Simulation summary

Within EAM (force field), trigonal Al2Fe7 [P-3m1, no. 164] (+2.4% isotropic strain within the (0001) plane) is found to have a lowest optical phonon frequency at Γ (imaginary shown as negative) of 113.0 cm⁻¹.

Within r2SCAN+SOC, orthorhombic SnAlInLa [Pmmm, no. 47] is found to have a formation energy per atom of -0.47 eV per atom.

YSc4InN6 [Pm] was studied in LDA (remark: doubtful: it includes the strain energy of another functional's geometry), where its formation energy per atom equals -1.92 eV per atom.

triclinic Cu2BaSiS3Se [P1, no. 1] was studied in PBEsol (remark: without LO-TO splitting), where its ω_max(Γ) equals 506 cm⁻¹.

AlGa3SiO8 [Cm] was studied in PBEsol, where its total (electronic + ionic) dielectric constant equals 10.2.

Within PBEsol, rhombohedral NaKO6At2 [R3, no. 146] (remark: doubtful: two programs disagree under PBEsol) is found to have a calculated band gap Eg of 0.95 eV.

Within PBEsol, CdMgZnSSe2 [Cc] (-0.75% uniaxial strain along [010]) (remark: without LO-TO splitting) is found to have an ω_max(Γ) of 340 cm⁻¹.

trigonal Ga2In2STe3 [P3m1, no. 156] was studied in BEEF-vdW, where its formation energy per atom equals -0.40 eV per atom.

Within PET-MAD-S 1.6 (machine-learned potential), tetragonal AlZnMg [I4mm, no. 107] is found to have a formation energy per atom of -0.01 eV per atom.

monoclinic Au2ScLuO6 [P2/m, no. 10] was studied in vdW-DF-C09 (remark: doubtful: the gap is so narrow that the bands may be crossed or inverted), where its calculated band gap Eg equals 0.08 eV.

orthorhombic cadmium metatantalate [Imm2, no. 44] was studied in r2SCAN+rVV10, where its formation energy per atom equals -2.74 eV per atom.

monoclinic Pb3BeS4 [C2/m, no. 12] was studied in HSE06, where its effective mass of electrons equals 0.26 m_0.

monoclinic Cu2Lu2Sr2Se3S3 [Cm, no. 8] was studied in PET-OMAD-S (machine-learned potential), where its shear sound speed (polycrystalline) equals 2.251 km s⁻¹ and its Debye temperature from elastic wave velocities equals 266.8 K.

Within SevenNet-0 (machine-learned potential), trigonal HgMgS2 [P3m1, no. 156] is found to have a formation energy per atom of -0.75 eV per atom.

tetragonal SnIn [P4/mmm, no. 123] (-1% strain applied along the [100] axis) was studied in HSE06 (remark: doubtful: the k-mesh, or the interpolation on it, may be too coarse; without LO-TO splitting), where its ω_max(Γ) equals 81 cm⁻¹.

Within PET-OMAD-S (machine-learned potential), PbGe5 [P-4m2] is found to have an average volume per atom of 25.6 A^3/atom.